{"compound": "ScPtAl4Ge2", "space_group": "R-3m", "method": "r²SCAN", "mean Bader charge on scandium atoms [e]": 1.59, "mean Bader charge on platinum atoms [e]": -4.53, "mean Bader charge on aluminum atoms [e]": 1.92, "mean Bader charge on germanium atoms [e]": -2.36}
{"compound": "Cu2InAlSe2S2", "space_group": "P1", "method": "r²SCAN", "mean Bader charge on copper atoms [e]": 0.48, "mean Bader charge on indium atoms [e]": 1.22, "mean Bader charge on aluminum atoms [e]": 2.27, "mean Bader charge on selenium atoms [e]": -1.05, "mean Bader charge on sulfur atoms [e]": -1.18}
{"compound": "PdCu5Ga2", "space_group": "Pbam", "method": "r²SCAN", "mean Bader charge on palladium atoms [e]": -0.56, "mean Bader charge on copper atoms [e]": -0.03, "mean Bader charge on gallium atoms [e]": 0.35}
{"compound": "UIr3", "space_group": "Pm-3m", "method": "r²SCAN", "mean Bader charge on uranium atoms [e]": 1.64, "mean Bader charge on iridium atoms [e]": -0.55}
{"compound": "Sr4SiP4", "space_group": "P-43n", "method": "r2SCAN+rVV10", "mean Bader charge on strontium atoms [e]": 1.44, "mean Bader charge on silicon atoms [e]": 1.79, "mean Bader charge on phosphorus atoms [e]": -1.88}
{"compound": "WCo3", "space_group": "Pmmn", "method": "r²SCAN", "mean Bader charge on tungsten atoms [e]": 0.67, "mean Bader charge on cobalt atoms [e]": -0.22}
{"compound": "K2ReI6", "space_group": "P21/c", "method": "r2SCAN+rVV10", "mean Bader charge on potassium atoms [e]": 0.84, "mean Bader charge on rhenium atoms [e]": 1.03, "mean Bader charge on iodine atoms [e]": -0.45}
{"compound": "K3Tl(SO4)2", "space_group": "P-3m1", "method": "r²SCAN", "mean Bader charge on potassium atoms [e]": 0.89, "mean Bader charge on thallium atoms [e]": 0.84, "mean Bader charge on sulfur atoms [e]": 4.04, "mean Bader charge on oxygen atoms [e]": -1.45}
{"compound": "TiV2S4", "space_group": "C2/m", "method": "r²SCAN", "mean Bader charge on titanium atoms [e]": 1.74, "mean Bader charge on vanadium atoms [e]": 1.39, "mean Bader charge on sulfur atoms [e]": -1.13}
{"compound": "Fr2NaPuI6", "space_group": "Fm-3m", "method": "r2SCAN+U", "mean Bader charge on francium atoms [e]": 0.87, "mean Bader charge on sodium atoms [e]": 0.87, "mean Bader charge on plutonium atoms [e]": 1.79, "mean Bader charge on iodine atoms [e]": -0.73}
{"compound": "Sr2InS4", "space_group": "P-1", "method": "r2SCAN+rVV10", "mean Bader charge on strontium atoms [e]": 1.55, "mean Bader charge on indium atoms [e]": 1.30, "mean Bader charge on sulfur atoms [e]": -1.10}
{"compound": "Pd5In2Sb", "space_group": "I4/mmm", "method": "r²SCAN", "mean Bader charge on palladium atoms [e]": -0.36, "mean Bader charge on indium atoms [e]": 0.70, "mean Bader charge on antimony atoms [e]": 0.41}